MnFeCoNi (space group Pmm2); vdW-DF2 (remark: doubtful: it includes the strain energy of another functional's geometry); formation energy 0.12 eV/atom